formula & symmetry & system & theory & remark & result \\
\hline
stannite Cu2ZnSiTe4 & I-42m & Se substituting for Cu, 1 in 10 & r²SCAN & doubtful & total spin magnetic moment of the cell 0.253 μ_B; largest on-site spin moment 0.048 μ_B \\
LaPS & Pnma & $\mathrm{Si_{P}}$ defect, 1 in every 8 substituted & r2SCAN+D3(BJ)-ATM & doubtful: the moment doesn't fit the electron count, so bands are partly filled on this k-mesh & total spin magnetic moment of the cell 0.875 μ_B; largest on-site spin moment 0.153 μ_B \\
SnSi$_{6}$C$_{7}$ & R3 & $\mathrm{V_{Si}}^{0}$ defect (site 2 of 2), supercell of 28 atoms & PBEsol & - & total spin magnetic moment of the cell 2 μ_B; largest on-site spin moment 0.404 μ_B \\
Mg3HgZn4Te8 & P3m1 & Cu substituting for Zn (site 1 of 4), 1 in 12 & optPBE-vdW & doubtful & total spin magnetic moment of the cell 0.393 μ_B; largest on-site spin moment 0.073 μ_B \\
VSe & Cmcm & $\mathrm{Cu_{V}}$ defect, 1 in every 16 substituted & r2SCAN+rVV10 & doubtful: the moment doesn't fit the electron count, so bands are partly filled on this k-mesh & total spin magnetic moment of the cell 2.614 μ_B; largest on-site spin moment 2.492 μ_B \\
RbCrS$_{2}$O$_{8}$ & P$\bar{3}$ & $\mathrm{H_{O}}$ defect (4-fold site), 1 in every 24 substituted & LDA & - & total spin magnetic moment of the cell 10 μ_B; largest on-site spin moment 3.275 μ_B \\
akimotoite (MgSiO$_{3}$) & - & $\mathrm{Sb_{Si}}$ defect, 1 in every 8 substituted & WC & - & total spin magnetic moment of the cell 1 μ_B; largest on-site spin moment 0.286 μ_B \\
tetragonal spinel GeCu$_{2}$O$_{4}$ & - & $\mathrm{Ni_{Cu}}$ defect, 1 in every 8 substituted & r²SCAN & not the ground state & total spin magnetic moment of the cell 9 μ_B; largest on-site spin moment 1.679 μ_B \\
K3Ag3As2 & R-3m & Ge substituting for As, 1 in 8 & r²SCAN & - & total spin magnetic moment of the cell 1 μ_B; largest on-site spin moment 0.223 μ_B \\
KB2TaO6 & Pmn21 & N substituting for O (site 2 of 4), 1 in 24 & r2SCAN+rVV10 & - & total spin magnetic moment of the cell 1 μ_B; largest on-site spin moment 0.667 μ_B \\
AuAsS4 & P-1 & neutral Au-on-S antisite (site 3 of 4), 36-atom cell & r2SCAN+rVV10 & - & total spin magnetic moment of the cell 1 μ_B; largest on-site spin moment 0.188 μ_B \\
FeAl & Pm$\bar{3}$m & $\mathrm{Ru_{Al}}$ defect, 1 in every 16 substituted & LDA & doubtful & total spin magnetic moment of the cell 9.28 μ_B \\
SiSSe & C2/m & $\mathrm{As_{S}}$ defect, As doping level: 10% & r2SCAN+D3(BJ) & - & total spin magnetic moment of the cell 1 μ_B; largest on-site spin moment 0.381 μ_B \\
ZnHfN$_{2}$ & I$\bar{4}$2d & $\mathrm{Zn_{Hf}}^{0}$ defect, supercell of 32 atoms & PBEsol & doubtful & total spin magnetic moment of the cell 0.195 μ_B; largest on-site spin moment 0.018 μ_B \\
MgCoCuO$_{4}$ & Imma & $\mathrm{V_{Co}}^{0}$ defect, supercell of 28 atoms & HSE06 & - & total spin magnetic moment of the cell 11 μ_B \\
SnGe$_{6}$STe$_{6}$ & Cm & $\mathrm{V_{Te}}^{0}$ defect (site 5 of 6), supercell of 42 atoms & DSH & doubtful & total spin magnetic moment of the cell 0.500 μ_B; largest on-site spin moment 0.028 μ_B \\
Cu$_{2}$Al$_{2}$S$_{3}$Te & C2 & $\mathrm{Sb_{Te}}$ defect, 1 in every 4 substituted & M05 & - & total spin magnetic moment of the cell 1 μ_B \\
HfTiGe$_{2}$O$_{8}$ & Imm2 & $\mathrm{V_{Ge}}^{0}$ defect (site 1 of 2), supercell of 24 atoms & LDA & doubtful: the moment doesn't fit the electron count, so bands are partly filled on this k-mesh & total spin magnetic moment of the cell 2.339 μ_B; largest on-site spin moment 0.396 μ_B \\
3R-MoS$_{2}$ & - & $\mathrm{Rh_{Mo}}$ defect, Rh doping level: 14.3% & LDA & doubtful & total spin magnetic moment of the cell 0.000 μ_B; largest on-site spin moment 0.000 μ_B \\
rutile-type SiO$_{2}$ & - & $\mathrm{As_{Si}}$ defect, 1 in every 8 substituted & r2SCAN+D3(BJ)-ATM & doubtful & total spin magnetic moment of the cell 0.500 μ_B; largest on-site spin moment 0.140 μ_B \\
Fr$_{3}$Cu$_{3}$As$_{2}$ & R$\bar{3}$m & $\mathrm{C_{As}}$ defect, 1 in every 8 substituted & r2SCAN+D3(BJ) & - & total spin magnetic moment of the cell 1 μ_B; largest on-site spin moment 0.258 μ_B \\
Na3LuCl6 & R-3 & neutral Lu-on-Na antisite (site 1 of 2), 30-atom cell & r²SCAN & - & total spin magnetic moment of the cell 2 μ_B \\
NaGaGeO4 & I-4 & neutral Ge vacancy, 35-atom cell & r²SCAN & - & total spin magnetic moment of the cell 4 μ_B; largest on-site spin moment 0.847 μ_B \\
C$_{3}$N & Cmmm & $\mathrm{V_{C}}^{0}$ defect (site 1 of 2), supercell of 32 atoms & r2SCAN+D3(BJ) & - & total spin magnetic moment of the cell 2 μ_B \\